DFT results

Within r2SCAN meta-GGA, an added Ti atom in vanadium aluminum carbide (P6_3/mmc, No. 194) (in a V site, the original V pushed off it) is found to have a magnetic moment of Ti of 0 μB, a relaxation volume of 18.3 Å³ and a shortest Ti-C distance of 2.08 Å.